Calculated properties

LiLu2NbO6 (R3) by HSE03+SOC → theoretical bandgap energy 5.33 eV
In3BNP3 (Cm) by DFT-LDA (remark: doubtful: it includes the strain energy of another functional's geometry) → heat of formation 0.00 eV per atom
Rh2SrB2N (I4/mmm, #139) by SevenNet-l3i5 (machine-learned potential) → Voigt–Reuss–Hill shear modulus 52.26 GPa, Young's modulus (Voigt–Reuss–Hill average) 141.2 GPa, C11 205.8 GPa, C12 153.2 GPa, C13 120.1 GPa, C33 228.8 GPa
Ta2YLaO8 (P2, #3) by SevenNet-0+D3(BJ) (machine-learned potential) → minimum optical phonon frequency ω_min at the Γ point (imaginary modes negative) 99.10 cm^-1